First-principles data

| Formula | Functional | Closest atomic contact across the interface [Å] | Interface dipole potential [eV] |
|---|---|---|---|
| rubidium hexachlorostannate (111) (Fm$\bar{3}$m) with a Ru$_{7}$B$_{3}$(0001) (P6$_{3}$mc) overlayer | r2SCAN+rVV10 | 2.33 | -0.186 |
| tellurium trioxide (0001) (R$\bar{3}$c) with a platinum(111) (Fm$\bar{3}$m) overlayer | r2SCAN+rVV10 | 1.96 | -2.64 |
| boron phosphate (100) (I$\bar{4}$) with a silver(100) (Fm$\bar{3}$m) overlayer | r2SCAN+rVV10 | 2.57 | 0.419 |
| SrMg$_{2}$As$_{2}$(10$\bar{1}$1) (P$\bar{3}$m1) with a dihafnium silicide (101) (I4/mcm) overlayer | r2SCAN+rVV10 | 2.59 | 0.883 |